{"formula": "Fr2PdH6", "sg": "Fm-3m", "case": "at a pressure of 2 GPa", "xc": "r²SCAN", "εs": 5.2}
{"formula": "Mg3ZnTe4", "sg": "P-43m", "case": "under biaxial strain of +3% in the (111) plane", "xc": "GGA-PBEsol", "εs": 9.2}
{"formula": "K2Na2STe", "sg": "P4mm", "xc": "GGA-PBEsol", "εs": 10.5}
{"formula": "NaO", "sg": "P63/mmc", "case": "at a pressure of 4.5 GPa", "xc": "AM05", "εs": 6.1}
{"formula": "CaPbF6", "sg": "Fm-3m", "xc": "r²SCAN", "εs": 5.1}
{"formula": "Sc2GaCu3O6", "sg": "C2/m", "xc": "GGA-PBEsol", "remark": "doubtful: it relaxed to a cell whose proportions differ from the given one's by over 8%", "εs": 13.1}
{"formula": "antifluorite Mg2C", "case": "(001) in-plane biaxial strain of +3%, no out-of-plane cell relaxation", "xc": "r2SCAN+D4", "εs": 17.1}
{"formula": "BaAlGaSe4", "sg": "Ama2", "case": "uniaxial strain ∥ [001]: -3%", "xc": "GGA-PBEsol", "εs": 9.6}